Simulation summary

bare C54-TiSi2(001), O atom (in C3CoO3; bonded to C, and to Ti of the surface; O-C 1.23 Å, O-surface Ti 2.11 Å) of reacted Co(CO)3(NO) (split into C3CoO3 (on Si and Ti), N (on Si and Ti) and O (on Si and Ti)), coverage 0.64 per nm²
functional: PBEsol ΔSCF on r2SCAN+rVV10 geometries
remark: its lab check passed, but had no case like this; the thin slab distorts; the surface is metastable, as it has a lower form; other products may be lower
O 1s BE (vs. EF, one-point calibration to experiment): 532.00 eV